Within r2SCAN on HSE06 geometries, a defect pair of nitrogen replacing oxygen and scandium replacing zirconium in monoclinic ZrO2 (#14) (charge +1, spin 1/2, on the O site with 3 Zr at a mean 2.09 Å, about C1 symmetry, nucleus: Zr with 7 O at 2.08 to 2.28 Å, 3.14 Å from the atom with the most spin) (remark: the isotropic part lacks core polarization; in a test radical the isotropic part was over 25% off the all-electron value) is found to have an axial ⁹¹Zr hyperfine coupling b (A∥ = a + 2b) of -1.77 MHz.

Sr on Hf's site next to Ti on Hf's site in HfZrO4 (Pc) (polar orthorhombic phase, Hf and Zr in alternate (001) planes, charge -1, spin 1/2, about C1 symmetry, nucleus: Zr with 7 O at 2.02 to 2.30 Å, 3.97 Å from the atom with the most spin) was studied in r2SCAN on HSE06 geometries (remark: this charge is never the stable one; the isotropic part lacks core polarization; in a test radical the isotropic part was over 25% off the all-electron value), where its axial ⁹¹Zr hyperfine coupling b (A∥ = a + 2b) equals -5.61 MHz.